First-principles data

[rev-vdW-DF2] N2O/Rh(111) (methylcyclopentadienyl precoverage 1.9 nm⁻²), 1.57 nm² cell: shortest N–Rh bond length between adsorbate and surface = 2.00 angstrom, shortest O–Rh bond length between adsorbate and surface = 2.06 angstrom, internal N-N bond length of the adsorbate = 1.21 angstrom, d_N–O of the adsorbed species = 1.35 angstrom